First-principles data

ZnHgTe2 in R3m, (11-20) surface, 4.5 Å film; PET-OMAD-S+D3(BJ) (machine-learned potential); E_surf: 0.41 J m⁻²
delta-WN in No. 187, v_W (q = 0), 36-atom cell, W-rich; PBE; defect formation energy: -3.08 eV
Ga2SbAs in No. 156, v_Sb (q = 0) (site 1 of 3), 36-atom cell, from the pure elements; PW91 (remark: doubtful: it includes the strain energy of another functional's geometry); defect formation energy: 2.38 eV
3C-SiC(1 1 0) surface in No. 216, 6.2 Å film, hydrogen-capped; r2SCAN (remark: doubtful: it includes the strain energy of another functional's geometry); excess energy per unit surface area vs. the bulk and free H2 molecules: -0.067 J m⁻²
HfNbAlC in No. 164, Hf_Nb (q = 0), 32-atom cell, from the pure elements; AM05 (remark: doubtful: it includes the strain energy of another functional's geometry); defect formation energy: -0.43 eV
Mn3Fe3Ge2 in Amm2, neutral C interstitial, 32-atom cell, from the pure elements; PBE; defect formation energy: 0.06 eV
CdInGaSe4 in No. 82; revPBE; c33: 41.40 GPa; c44: 19.94 GPa; highest Γ-point phonon frequency of the simulation cell: 229.4 cm^-1; alloy formation enthalpy from the I-4 parent compounds CdIn2Se4 and CdGa2Se4: -1.330 meV per atom
CdHgSeTe in P3m1; PBE; bulk modulus K: 38 GPa